DFT results

Au2BaO2 (I4/mmm, #139); r2SCAN meta-GGA; mean screening shift of O 1s: 1.33 eV
CoHf2 (I4/mcm, #140), NM calculation; r2SCAN meta-GGA; density: 12.95 g/cm³; cohesive energy: 6.02 eV/atom; states at Fermi level: 0.968 per eV per atom
Mg6SeS5 (C2/m, #12); Boltzmann equation in the hybrid HSE06; ratio of the best direction's lattice thermal conductivity to the worst's at 300 K by the Boltzmann equation in HSE06: 1.16; lattice thermal conductivity in its worst direction at 300 K by the Boltzmann equation in HSE06: 5.46 W/(m K); mean width of the phonons, as a share of their frequency, at 300 K by the Boltzmann equation in HSE06: 1.97 %; mean lattice thermal conductivity in HSE06 at 300 K: 5.82 W/(m K)
AlZn2Nb (P4/mmm, #123), spin-orbit: if heavy; r2SCAN meta-GGA; resistivity at 300 K of a square wire 8 nm wide in r2SCAN, with any correction for spin-orbit coupling: 29.3 μΩ cm